With HSE06, we obtain for a (001) slab of Zr2MoGe6 (C222) (6.9 Å film) (remark: doubtful: it includes the strain energy of another functional's geometry) a surface energy of 1.6 J m-2.

Calculations on a (10-11) slab of PtCu6 (R-3m) (6.9 Å film) with MEAM (force field) yield a surface energy of 1.2 J m-2.

Calculations on the (100) surface of HfNb2Sn (P21/m) (12.7 Å film) with HSE12 (remark: doubtful: it includes the strain energy of another functional's geometry) yield a surface energy of 2.4 J m-2.

With r2SCAN, we obtain for the (100) surface of InGa2P3 (C2) (11.8 Å film) a surface energy of 0.8 J m-2.

Calculations on a (10-10) slab of MgIn2P2 (P63/mmc) (13.6 Å film) with LDA (remark: doubtful: it includes the strain energy of another functional's geometry) yield a surface energy of 1.3 J m-2.

With SCAN+rVV10, we obtain for the (001) surface of PdNi2P (Cmcm) (13.0 Å film) (remark: doubtful: it includes the strain energy of another functional's geometry) a surface energy of 2.3 J m-2.

With HSE06, we obtain for a (100) slab of RbLiCl2 (P4/nmm) (7.1 Å film) a surface energy of 0.2 J m-2.

Calculations on the (110) surface of LuPb2 (I4/mmm) (10.9 Å film) with r2SCAN yield a surface energy of 0.6 J m-2.

With PBEsol, we obtain for the (110) surface of CdSiP2 (I-42d) (18.0 Å film) a surface energy of 0.8 J m-2.

Calculations on the (110) surface of PdAgZn2 (P4/mmm) (8.0 Å film) with PET-MAD-S 1.6 (machine-learned potential) yield a surface energy of 1.1 J m-2.

With PBEsol, we obtain for a (110) slab of Zr2Pt2GaSb (I-42d) (8.8 Å film) a surface energy of 1.9 J m-2.

With r2SCAN, we obtain for a (010) slab of Na6CdGe2 (C2/m) (7.8 Å film) a surface energy of 0.5 J m-2.

With r2SCAN, we obtain for the (100) surface of CuAl8 (I4/mmm) (8.4 Å film) a surface energy of 1.1 J m-2.

With HISS, we obtain for the (110) surface of BaAg2SiSe2Te2 (Fmm2) (7.3 Å film) (remark: doubtful: it includes the strain energy of another functional's geometry) a surface energy of 0.2 J m-2.

Calculations on a (10-10) slab of niobium subcarbide (P-3m1) (10.8 Å film) with PBEsol yield a surface energy of 3.3 J m-2.

With MACE-MPA-0 (machine-learned potential), we obtain for the (100) surface of Ni3CuAl2 (Cmmm) (5.2 Å film) a surface energy of 2.1 J m-2.